Within transition-state theory on r²SCAN+rVV10, the reaction HfCp2Me2 → Hf(C5H5)2Me* + Me* (HfCp2Me2 = bis(cyclopentadienyl)dimethylhafnium) at a full inhibitor layer of acetic acid (bound by AcOH → C2H3O2* + ½ H2; 6.7 per nm²), less one molecule per cell, on bare Cu(111) slab (lateral cell area 1.48 nm², under 10 Pa of gas) (remark: not checked against measurements; an unconfirmed saddle; the inhibitors move aside, over an unknown barrier; with estimated vibrations) is found to have a log10 of the prefactor of the reaction from the adsorbed state in s⁻¹ (250 °C) of 12.0 and a log10 of the rate constant of the reaction from the adsorbed state in s⁻¹ (250 °C) of -2.2.
Within rev-vdW-DF2//r²SCAN+rVV10, the reaction GaCl3 → GaCl2* + Cl* at a full inhibitor layer of butanethiol (bound by BuSH → C4H9S* + ½ H2; 5.6 per nm²) on clean TiN(100) (lateral cell area: 1.78 nm²) (remark: not checked against measurements; other bonds change too; the inhibitors move aside, over an unknown barrier; the reference layer relaxed to a lower form) is found to have a reaction energy (from the separated reactants to the adsorbed products) of 0.78 eV.